clean Ru(0001) surface, band of the in-plane vibration of H bonded to three Ru (the 3rd highest in wavenumber of 3 such; 2 modes per cell) at the reacting site after the step SiH2Cl* → SiH2* + Cl* (earlier: SiH2Cl2 dissociates at its bond to Cl), computational cell 1.0 nm² in area; r2SCAN+rVV10 (remark: such values missed their lab check in r2SCAN+rVV10; two H had left the Si atom beforehand, which the equation doesn't show; the product may have lower forms); harmonic band position averaged over modes with intensities as weights: 768 cm⁻¹; ν̃_harm with H replaced by ²H: 543 cm⁻¹
α-cristobalite SiO2(101) with 4.9 single silanols per nm², band of the antisymmetric B-O stretch of OH bonded to B (one mode per cell) at the reacting site before the step B-O-H* + HfCl4 → B-O-HfCl3* + HCl (earlier: BCl3 binds at O-H and loses Cl as HCl, then H2O replaces the grafted group's Cl with OH, releasing HCl (twice)), 1.6 nm² cell; r2SCAN+rVV10 (remark: such values missed their lab check in r2SCAN+rVV10); harmonic frequency ω: 1368 cm⁻¹; ν̃_harm with H replaced by ²H: 1354 cm⁻¹
HfZrO4 [Pc], N on O's site next to Si on Hf's site, polar orthorhombic phase, Hf and Zr in alternate (001) planes, charge -1, at a 4-fold site of O, C1 symmetry, local vibrational mode: the 3rd highest of 3; RPBE at r2SCAN's lattice (remark: its lab check passed, but had no case like this); harmonic frequency ω: 836 cm⁻¹
H/Si(001)-(2×1) (fully covered apart from the reacting sites), band of the Si-H stretch of SiH bonded to Ge and two Si (one mode per cell) at the reacting site after the step Ge2H6(g) → Ge2H5* + H* (at the two atoms of one dimer (bare Si and bare Ge)), computational cell 2.4 nm² in area; r2SCAN+rVV10 (remark: the product may have lower forms); harmonic frequency ω: 2158 cm⁻¹; Morse estimate of the anharmonic vibrational wave number: 2077 cm⁻¹; ν̃_harm with H replaced by ²H: 1552 cm⁻¹
amorphous InGaZnO₄ with 6.9 OH/nm², band of the W-F stretch of F bonded to W (the 2nd highest in wavenumber of 3 such; one mode per cell) at the reacting site before the step O-WF5* + H2O → O-WF4(OH)* + HF (earlier: WF6 binds at O-H and loses F as HF), computational cell 1.2 nm² in area; r2SCAN+rVV10 (remark: such values missed their lab check in r2SCAN+rVV10; one small patch, and a learned potential made the glass); harmonic frequency ω: 622 cm⁻¹; ν̃_harm with H replaced by ²H: 620 cm⁻¹
clean Ir(111) surface, band of the wag of CH2 bonded to C and Ir (mixed with the rock of CH3 bonded to C; 2 modes per cell) at the reacting site after the step ZnEt* → Zn* + Et* (earlier: ZnEt2 dissociates at its bond to Et), computational cell 1.0 nm² in area; rev-vdW-DF2 (remark: such values missed their lab check in r2SCAN+rVV10; the product may have lower forms); harmonic band position averaged over modes with intensities as weights: 1127 cm⁻¹
bare (10-10) surface of AlN, band of the C-H stretch of CH3 bonded to N (the 4th highest in wavenumber of 6 such; 2 modes per cell) at the reacting site after the step Hf(NMe2)4 → Hf(NMe2)3* + NMe2*, computational cell 0.9 nm² in area; rev-vdW-DF2 (remark: the product may have lower forms); harmonic band position averaged over modes with intensities as weights: 2934 cm⁻¹
α-SnO [P4/nmm], (In_Sn–N_O) defect complex, charge -1, Cs symmetry, local vibrational mode: the 2nd highest of 2, mainly a stretch of Sn-N; PBEsol at r2SCAN's lattice (remark: its lab check passed, but had no case like this; may lie within the host's longitudinal optical band); harmonic frequency ω: 540 cm⁻¹
argutite (GeO₂), (Al_Ge–Hᵢ) defect complex, charge 0, C1 symmetry, local vibrational mode: the 3rd highest of 4, a bend or wag of H across its bond to O; r2SCAN meta-GGA (remark: may lie within the host's longitudinal optical band); harmonic frequency ω: 888 cm⁻¹; ω_harm (¹⁶O→¹⁸O, one O at 0.98 Å from defect H): 884 cm⁻¹
As1 Ga1, (V_As–Hᵢ) defect complex, charge 0, Cs symmetry, local vibrational mode: the highest of 3, mainly a stretch of Ga-H; r2SCAN meta-GGA (remark: the cell may be too small); harmonic frequency ω: 1798 cm⁻¹; ω_harm (64-site cell, 1 k-point): 1870 cm⁻¹; wavenumber ν̃ in the harmonic approximation for ²H on the defect's H site: 1280 cm⁻¹
clean Mo(110) surface, band of the C-O stretch of O bonded to C and two Mo (the lower in wavenumber of 2 such; one mode per cell) at the reacting site after the step CoCp(CO)2 → Co(C5H5)(CO)* + CO*, computational cell 1.1 nm² in area; r2SCAN+rVV10 (remark: such values missed their lab check in r2SCAN+rVV10; the product may have lower forms); harmonic frequency ω: 1118 cm⁻¹; ν̃_harm with H replaced by ²H: 1118 cm⁻¹
corundum (Al₂O₃), (Hf_Al–Oᵢ) defect complex, charge -1, C1 symmetry, local vibrational mode: the 2nd highest of 3, mostly of atoms other than the defect's O; r2SCAN meta-GGA (remark: its lab check passed, but had no case like this); harmonic frequency ω: 946 cm⁻¹; ω_harm (80-site cell, 1 k-point): 954 cm⁻¹; harmonic LVM frequency with the defect's ¹⁶O replaced by ¹⁸O: 944 cm⁻¹